Compound	Case	Functional	Remark	Result
a-In-Ga-O (cation ratio In:Ga = 1:2)	O atom (neighbours Ga at 2.03 Å (which has 5 O), In at 2.08 Å (5 O), In at 2.11 Å (6 O), Ga at 2.12 Å (6 O)), defect-free, quenched sample 2, 1 eV broadening, energy scale calibrated to ZnO's measured peak	LAK with a full core hole on r2SCAN geometries	not checked against measurements; a learned potential made the glass	O K-edge absorption intensity at the top of peak 1 of 2 (as a cross section) 0.83 Mb; O K-edge XAS peak cross-section (peak 2 of 2) 0.86 Mb
a-InGaZnO (In:Ga:Zn = 3:1:1)	O atom (neighbours Ga at 1.86 Å (which has 4 O), In at 2.06 Å (4 O), In at 2.18 Å (6 O)), defect-free, quenched sample 5, 1 eV broadening, energy scale calibrated to ZnO's measured peak	r2SCAN with half a core hole	not checked against measurements; a learned potential made the glass	cross-section at the top of the only O K-edge NEXAFS peak 1.11 Mb
a-InGaZnO (In:Ga:Zn = 2:3:1)	O atom (neighbours Ga at 1.81 Å (which has 4 O), Ga at 1.97 Å (6 O), In at 2.16 Å (6 O)), defect-free, quenched sample 4, 1 eV broadening, energy scale calibrated to ZnO's measured peak	r2SCAN with a full core hole	not checked against measurements; a learned potential made the glass	O K-edge absorption intensity at the top of peak 1 of 2 (as a cross section) 0.96 Mb; O K-edge XAS peak cross-section (peak 2 of 2) 1.03 Mb
amorphous In-Ga oxide (In:Ga = 2:1)	O atom (neighbours Ga at 1.94 Å (which has 5 O), In at 2.13 Å (6 O), In at 2.23 Å (6 O), In at 2.27 Å (6 O)), defect-free, quenched sample 3, 1 eV broadening, energy scale calibrated to ZnO's measured peak	LAK with a full core hole on r2SCAN geometries	not checked against measurements; a learned potential made the glass	O K-edge absorption intensity at the top of peak 1 of 2 (as a cross section) 1.27 Mb; O K-edge XAS peak cross-section (peak 2 of 2) 0.52 Mb
a-Ga-Zn-O (cation ratio Ga:Zn = 5:1)	O atom (neighbours Ga at 1.89 Å (which has 5 O), Ga at 1.92 Å (5 O), Ga at 2.04 Å (5 O)), defect-free, quenched sample 7, 1 eV broadening, energy scale calibrated to ZnO's measured peak	r2SCAN with a full core hole	not checked against measurements; a learned potential made the glass	O K-edge absorption intensity at the top of peak 1 of 2 (as a cross section) 1.34 Mb; O K-edge XAS peak cross-section (peak 2 of 2) 0.84 Mb
a-In-Zn-O (cation ratio In:Zn = 2:1)	O atom (neighbours In at 2.17 Å (which has 5 O), In at 2.18 Å (6 O), In at 2.20 Å (6 O), In at 2.26 Å (6 O)), defect-free, quenched sample 4, 1 eV broadening, energy scale calibrated to ZnO's measured peak	r2SCAN with a full core hole	not checked against measurements; a learned potential made the glass	O K-edge absorption intensity at the top of peak 1 of 3 (as a cross section) 1.04 Mb; O K-edge XAS peak cross-section (peak 2 of 3) 0.77 Mb; photoabsorption cross-section σ at the 3rd of 3 O K-edge peaks 0.35 Mb
amorphous In-Ga-Zn oxide (In:Ga:Zn = 2:1:3)	O atom (neighbours Ga at 1.84 Å (which has 4 O), Zn at 2.00 Å (4 O), In at 2.14 Å (6 O), In at 2.36 Å (6 O)), defect-free, quenched sample 5, 1 eV broadening, energy scale calibrated to ZnO's measured peak	LAK with a full core hole on r2SCAN geometries	not checked against measurements; a learned potential made the glass	O K-edge absorption intensity at the top of peak 1 of 3 (as a cross section) 1.11 Mb; O K-edge XAS peak cross-section (peak 2 of 3) 0.79 Mb; photoabsorption cross-section σ at the 3rd of 3 O K-edge peaks 0.62 Mb
a-In-Ga-O (cation ratio In:Ga = 1:1)	O atom (neighbours Ga at 1.94 Å (which has 4 O), Ga at 1.97 Å (5 O), In at 2.04 Å (4 O)), defect-free, quenched sample 7, 1 eV broadening, energy scale calibrated to ZnO's measured peak	LAK with a full core hole on r2SCAN geometries	not checked against measurements; a learned potential made the glass	O K-edge absorption intensity at the top of peak 1 of 3 (as a cross section) 0.40 Mb; O K-edge XAS peak cross-section (peak 2 of 3) 0.90 Mb; photoabsorption cross-section σ at the 3rd of 3 O K-edge peaks 0.80 Mb
amorphous Ga-Zn oxide (Ga:Zn = 1:5)	O atom (of a hydroxyl; neighbours Zn at 1.99 Å (which has 4 O), Zn at 2.09 Å (4 O), Zn at 2.10 Å (4 O); H at 0.968 Å; 0.97 Å from the defect) at interstitial H (charge +1; as a hydroxyl; nearest metals Zn at 2.4 Å, Zn at 2.6 Å, Zn at 2.6 Å, Zn at 3.0 Å and Ga at 3.0 Å), 1 eV broadening, energy scale calibrated to ZnO's measured peak	r2SCAN with half a core hole	not checked against measurements; a learned potential made the glass	O K-edge absorption intensity at the top of peak 1 of 2 (as a cross section) 1.33 Mb; O K-edge XAS peak cross-section (peak 2 of 2) 0.44 Mb
a-InGaZnO (In:Ga:Zn = 1:3:2)	O atom (neighbours Ga at 1.93 Å (which has 3 O), Ga at 1.97 Å (4 O), Zn at 2.10 Å (5 O), In at 2.27 Å (5 O); 2.87 Å from the defect) at an O vacancy (charge 0; the missing O was bonded to 2 Ga and 1 Zn; nearest metals Ga at 1.5 Å, Ga at 1.5 Å, Zn at 2.0 Å, Ga at 2.9 Å and Zn at 3.5 Å), 1 eV broadening, energy scale calibrated to ZnO's measured peak	LAK with a full core hole on r2SCAN geometries	not checked against measurements; a learned potential made the glass	O K-edge absorption intensity at the top of peak 1 of 3 (as a cross section) 0.93 Mb; O K-edge XAS peak cross-section (peak 2 of 3) 1.04 Mb; photoabsorption cross-section σ at the 3rd of 3 O K-edge peaks 0.84 Mb
a-In-Zn-O (cation ratio In:Zn = 5:1)	O atom (neighbours Zn at 2.07 Å (which has 5 O), In at 2.08 Å (5 O), In at 2.10 Å (6 O), In at 2.20 Å (6 O)), defect-free, quenched sample 1, 1 eV broadening, energy scale calibrated to ZnO's measured peak	LAK with a full core hole on r2SCAN geometries	not checked against measurements; a learned potential made the glass	O K-edge absorption intensity at the top of peak 1 of 2 (as a cross section) 0.85 Mb; O K-edge XAS peak cross-section (peak 2 of 2) 0.68 Mb
amorphous In-Ga-Zn oxide (In:Ga:Zn = 5:1:3)	O atom (neighbours Ga at 1.88 Å (which has 3 O), In at 2.05 Å (5 O), In at 2.18 Å (6 O); 2.96 Å from the defect) at an O vacancy (charge 0; the missing O was bonded to 1 In, 1 Ga and 1 Zn; nearest metals Ga at 1.4 Å, Zn at 1.6 Å, In at 2.1 Å, Zn at 3.3 Å and Zn at 3.4 Å), 1 eV broadening, energy scale calibrated to ZnO's measured peak	r2SCAN with half a core hole	not checked against measurements; a learned potential made the glass	O K-edge absorption intensity at the top of peak 1 of 2 (as a cross section) 0.86 Mb; O K-edge XAS peak cross-section (peak 2 of 2) 1.16 Mb
a-InGaZnO (In:Ga:Zn = 1:2:1)	O atom (neighbours Ga at 1.83 Å (which has 4 O), Ga at 1.86 Å (4 O), In at 2.14 Å (6 O)), defect-free, quenched sample 6, 1 eV broadening, energy scale calibrated to ZnO's measured peak	r2SCAN with half a core hole	not checked against measurements; a learned potential made the glass	O K-edge absorption intensity at the top of peak 1 of 2 (as a cross section) 0.99 Mb; O K-edge XAS peak cross-section (peak 2 of 2) 1.04 Mb
amorphous InGaZnO4 of low density (5.24 g/cm³)	O atom (of a hydroxyl; neighbours Zn at 1.91 Å (which has 3 O), Zn at 1.95 Å (4 O); H at 0.968 Å; 0.97 Å from the defect) at interstitial H (charge +1; as a hydroxyl; nearest metals Zn at 2.5 Å, Zn at 2.6 Å, Ga at 3.3 Å, Zn at 3.4 Å and In at 3.4 Å), 1 eV broadening, energy scale calibrated to ZnO's measured peak	r2SCAN with a full core hole	not checked against measurements; a learned potential made the glass; includes a lasting rearrangement of the glass	O K-edge absorption intensity at the top of peak 1 of 2 (as a cross section) 1.81 Mb; O K-edge XAS peak cross-section (peak 2 of 2) 0.65 Mb
a-In-Zn-O (cation ratio In:Zn = 1:2)	O atom (neighbours Zn at 2.05 Å (which has 4 O), Zn at 2.07 Å (4 O), Zn at 2.07 Å (5 O), In at 2.16 Å (5 O)), defect-free, quenched sample 6, 1 eV broadening, energy scale calibrated to ZnO's measured peak	r2SCAN with half a core hole	not checked against measurements; a learned potential made the glass	O K-edge absorption intensity at the top of peak 1 of 4 (as a cross section) 0.98 Mb; O K-edge XAS peak cross-section (peak 2 of 4) 1.13 Mb; photoabsorption cross-section σ at the 3rd of 4 O K-edge peaks 0.61 Mb; photoabsorption cross-section σ at O K-edge peak 4 of 4 0.52 Mb
amorphous In-Ga-Zn oxide (In:Ga:Zn = 1:4:1)	O atom (neighbours Ga at 1.82 Å (which has 4 O), Zn at 2.00 Å (4 O), In at 2.12 Å (6 O)), defect-free, quenched sample 6, 1 eV broadening, energy scale calibrated to ZnO's measured peak	r2SCAN with a full core hole	not checked against measurements; a learned potential made the glass	O K-edge absorption intensity at the top of peak 1 of 3 (as a cross section) 0.89 Mb; O K-edge XAS peak cross-section (peak 2 of 3) 0.90 Mb; photoabsorption cross-section σ at the 3rd of 3 O K-edge peaks 0.44 Mb
a-InGaZnO (In:Ga:Zn = 4:2:3)	mean spectrum of 48 random O atoms, defect-free, 1 eV broadening, energy scale calibrated to ZnO's measured peak	LAK with a full core hole on r2SCAN geometries	not checked against measurements; a learned potential made the glass	cross-section at the top of the only O K-edge NEXAFS peak 0.87 Mb
a-In-Ga-O (cation ratio In:Ga = 3:1)	O atom (neighbours Ga at 1.93 Å (which has 4 O), In at 2.11 Å (5 O), In at 2.21 Å (6 O), In at 2.24 Å (6 O)), defect-free, quenched sample 5, 1 eV broadening, energy scale calibrated to ZnO's measured peak	r2SCAN with a full core hole	not checked against measurements; a learned potential made the glass	O K-edge absorption intensity at the top of peak 1 of 2 (as a cross section) 1.16 Mb; O K-edge XAS peak cross-section (peak 2 of 2) 0.94 Mb
amorphous In-Ga-Zn oxide (In:Ga:Zn = 2:1:2)	O atom (of a hydroxyl; neighbours Zn at 2.07 Å (which has 4 O), In at 2.13 Å (6 O), In at 2.19 Å (5 O); H at 0.998 Å; 1.0 Å from the defect) at interstitial H (charge +1; as a hydroxyl; nearest metals Zn at 2.4 Å, Zn at 2.4 Å, In at 2.5 Å, In at 2.6 Å and Ga at 2.7 Å), 1 eV broadening, energy scale calibrated to ZnO's measured peak	r2SCAN with half a core hole	not checked against measurements; a learned potential made the glass	O K-edge absorption intensity at the top of peak 1 of 3 (as a cross section) 0.76 Mb; O K-edge XAS peak cross-section (peak 2 of 3) 0.86 Mb; photoabsorption cross-section σ at the 3rd of 3 O K-edge peaks 1.50 Mb
a-In-Ga-O (cation ratio In:Ga = 1:5)	O atom (neighbours Ga at 1.81 Å (which has 4 O), Ga at 1.82 Å (4 O)), defect-free, quenched sample 8, 1 eV broadening, energy scale calibrated to ZnO's measured peak	LAK with a full core hole on r2SCAN geometries	not checked against measurements; a learned potential made the glass	O K-edge absorption intensity at the top of peak 1 of 5 (as a cross section) 0.96 Mb; O K-edge XAS peak cross-section (peak 2 of 5) 0.74 Mb; photoabsorption cross-section σ at the 3rd of 5 O K-edge peaks 0.61 Mb; photoabsorption cross-section σ at O K-edge peak 4 of 5 0.53 Mb; photoabsorption cross-section σ at O K-edge peak 5 of 5 0.50 Mb
a-Ga-Zn-O (cation ratio Ga:Zn = 1:1)	O atom (of a hydroxyl; neighbours Zn at 2.05 Å (which has 4 O), Ga at 2.08 Å (5 O), Zn at 2.15 Å (4 O); H at 0.978 Å; 0.98 Å from the defect) at interstitial H (charge +1; as a hydroxyl; nearest metals Zn at 2.4 Å, Ga at 2.4 Å, Zn at 2.4 Å, Ga at 2.6 Å and Zn at 3.0 Å), 1 eV broadening, energy scale calibrated to ZnO's measured peak	r2SCAN with a full core hole	not checked against measurements; a learned potential made the glass	cross-section at the top of the only O K-edge NEXAFS peak 1.39 Mb
amorphous Ga-Zn oxide (Ga:Zn = 1:2)	O atom (neighbours Zn at 1.85 Å (which has 3 O), Ga at 1.87 Å (4 O), Ga at 1.91 Å (4 O); 1.99 Å from the defect) at an O vacancy (charge +2; the missing O was bonded to 1 Ga and 2 Zn; nearest metals Zn at 1.8 Å, Ga at 1.9 Å, Zn at 2.2 Å, Ga at 3.1 Å and Zn at 3.4 Å), 1 eV broadening, energy scale calibrated to ZnO's measured peak	r2SCAN with a full core hole	not checked against measurements; a learned potential made the glass; includes a lasting rearrangement of the glass	O K-edge absorption intensity at the top of peak 1 of 2 (as a cross section) 0.93 Mb; O K-edge XAS peak cross-section (peak 2 of 2) 1.02 Mb
amorphous Ga2O3	O atom (neighbours Ga at 1.89 Å (which has 4 O), Ga at 1.91 Å (4 O), Ga at 2.01 Å (5 O); 1.68 Å from the defect) at an O vacancy (charge +2; the missing O was bonded to 3 Ga; nearest metals Ga at 1.6 Å, Ga at 2.0 Å, Ga at 2.1 Å, Ga at 3.6 Å and Ga at 3.6 Å), 1 eV broadening, energy scale calibrated to ZnO's measured peak	r2SCAN with a full core hole	not checked against measurements; a learned potential made the glass; includes a lasting rearrangement of the glass	O K-edge absorption intensity at the top of peak 1 of 2 (as a cross section) 1.17 Mb; O K-edge XAS peak cross-section (peak 2 of 2) 0.53 Mb
a-InGaZnO (In:Ga:Zn = 1:1:2)	O atom (neighbours Ga at 1.92 Å (which has 4 O), Ga at 1.99 Å (4 O), In at 2.10 Å (5 O), Zn at 2.32 Å (4 O); 3.8 Å from the defect) at an O vacancy (charge +2; the missing O was bonded to 2 Ga and 1 Zn; nearest metals Zn at 1.9 Å, Ga at 2.2 Å, Zn at 2.5 Å, Zn at 2.6 Å and Ga at 2.9 Å), 1 eV broadening, energy scale calibrated to ZnO's measured peak	r2SCAN with a full core hole	not checked against measurements; a learned potential made the glass; includes a lasting rearrangement of the glass	O K-edge absorption intensity at the top of peak 1 of 3 (as a cross section) 1.07 Mb; O K-edge XAS peak cross-section (peak 2 of 3) 0.89 Mb; photoabsorption cross-section σ at the 3rd of 3 O K-edge peaks 0.38 Mb
a-InGaZnO (In:Ga:Zn = 3:2:1)	O atom (neighbours Ga at 1.80 Å (which has 4 O), In at 2.15 Å (6 O), In at 2.22 Å (6 O); 2.6 Å from the defect) at an O vacancy (charge 0; the missing O was bonded to 1 In, 2 Ga and 1 Zn; nearest metals Ga at 1.8 Å, In at 1.8 Å, Zn at 2.5 Å, Ga at 2.5 Å and Ga at 3.5 Å), 1 eV broadening, energy scale calibrated to ZnO's measured peak	r2SCAN with half a core hole	not checked against measurements; a learned potential made the glass	O K-edge absorption intensity at the top of peak 1 of 3 (as a cross section) 1.16 Mb; O K-edge XAS peak cross-section (peak 2 of 3) 1.20 Mb; photoabsorption cross-section σ at the 3rd of 3 O K-edge peaks 0.48 Mb
a-In-Zn-O (cation ratio In:Zn = 1:5)	O atom (neighbours Zn at 1.91 Å (which has 4 O), Zn at 2.00 Å (4 O), Zn at 2.01 Å (4 O), Zn at 2.05 Å (4 O)), defect-free, quenched sample 2, 1 eV broadening, energy scale calibrated to ZnO's measured peak	r2SCAN with half a core hole	not checked against measurements; a learned potential made the glass	O K-edge absorption intensity at the top of peak 1 of 3 (as a cross section) 1.09 Mb; O K-edge XAS peak cross-section (peak 2 of 3) 1.07 Mb; photoabsorption cross-section σ at the 3rd of 3 O K-edge peaks 0.64 Mb
amorphous In-Ga-Zn oxide (In:Ga:Zn = 2:1:1)	O atom (neighbours In at 2.02 Å (which has 5 O), In at 2.06 Å (6 O), In at 2.12 Å (6 O)), defect-free, quenched sample 6, 1 eV broadening, energy scale calibrated to ZnO's measured peak	r2SCAN with a full core hole	not checked against measurements; a learned potential made the glass	O K-edge absorption intensity at the top of peak 1 of 3 (as a cross section) 0.90 Mb; O K-edge XAS peak cross-section (peak 2 of 3) 0.90 Mb; photoabsorption cross-section σ at the 3rd of 3 O K-edge peaks 0.45 Mb